CaNiPd2Ga4 (space group No. 166) | r2SCAN | elastic constant (C11): 175 GPa | elastic constant (C12): 91.6 GPa | elastic constant (C13): 46.9 GPa | elastic constant (C33): 110 GPa | elastic constant (C44): 32.6 GPa | elastic constant (C14): -22.9 GPa
C9H9F3N2O3S (space group No. 4) | r2SCAN+rVV10 | elastic constant (C11): 18.1 GPa | elastic constant (C12): 16.4 GPa | elastic constant (C13): 11.6 GPa | elastic constant (C22): 22.4 GPa | elastic constant (C23): 13.8 GPa | elastic constant (C33): 27.3 GPa
CsNdS2 (space group R-3m) | r2SCAN+rVV10 | elastic constant (C11): 81.6 GPa | elastic constant (C12): 23.5 GPa | elastic constant (C13): 26.3 GPa | elastic constant (C33): 81.7 GPa | elastic constant (C44): 25.6 GPa | elastic constant (C14): 10.1 GPa
C12H22N10O8 (space group P-1) | r2SCAN+rVV10 | elastic constant (C11): 40.2 GPa | elastic constant (C12): 21.4 GPa | elastic constant (C13): 20.8 GPa | elastic constant (C22): 23.2 GPa | elastic constant (C23): 13.3 GPa | elastic constant (C33): 56.3 GPa
Lu4Zr3O12 (space group No. 2) | r2SCAN | elastic constant (C11): 297 GPa | elastic constant (C12): 146 GPa | elastic constant (C13): 137 GPa | elastic constant (C22): 242 GPa | elastic constant (C23): 131 GPa | elastic constant (C33): 268 GPa
MnPt2Te6 (space group No. 12) | r2SCAN+rVV10 | elastic constant (C11): 42.5 GPa | elastic constant (C12): 17.2 GPa | elastic constant (C13): 16.3 GPa | elastic constant (C22): 97.5 GPa | elastic constant (C23): 32.7 GPa | elastic constant (C33): 82.6 GPa
CaZn2In2 (space group No. 139) | r2SCAN | elastic constant (C11): 90.1 GPa | elastic constant (C12): 26.5 GPa | elastic constant (C13): 45.7 GPa | elastic constant (C33): 89.5 GPa | elastic constant (C44): 29.5 GPa | elastic constant (C66): 33.8 GPa
Nb2V3Ru (space group R-3m) | r2SCAN | elastic constant (C11): 315 GPa | elastic constant (C12): 154 GPa | elastic constant (C13): 176 GPa | elastic constant (C33): 347 GPa | elastic constant (C44): 83.9 GPa | elastic constant (C14): 9.1 GPa